{"compound": "TiN (titanium nitride)", "space_group": "Fm-3m", "system": "Cl randomly substituted for N, 2.9 per 100 lattice sites, or 6% of the N sites", "method": "GGA-PBEsol", "Fermi-level DOS per atom [states/(eV atom)]": 0.43}
{"compound": "Al3Sc", "space_group": "Pm-3m", "system": "free-standing 1.3 nm diameter [100] nanowire, 32 atoms per repeat, as Al24Sc8", "method": "PBEsol on rescaled r²SCAN geometries", "Fermi-level DOS per atom [states/(eV atom)]": 0.347}
{"compound": "CoSi2 (cobalt disilicide)", "space_group": "Fm-3m", "system": "free-standing (100) nanofilm (thickness 1.24 nm), 9 atomic layers, both faces Si-terminated", "method": "PBEsol on rescaled r²SCAN geometries", "Fermi-level DOS per atom [states/(eV atom)]": 0.491}
{"compound": "Mo", "space_group": "Im-3m", "system": "free-standing 1.73 nm thick (100) film, 11 atomic layers", "method": "r²SCAN", "Fermi-level DOS per atom [states/(eV atom)]": 0.739}